Calculations on a 4-atom Pd cluster on bare GaAs(110) (lowest heaped or upright form) with r2SCAN+rVV10 yield a shortest Pd-Pd distance within the cluster of 2.68 Å, a shortest distance to a surface As atom of 2.30 Å, a net Bader charge on the cluster of -0.79 e, a net Hirshfeld spin moment on the cluster of 0.0 μB and an adhesion energy against the free cluster frozen in this shape (positive if bound) of 9.86 eV.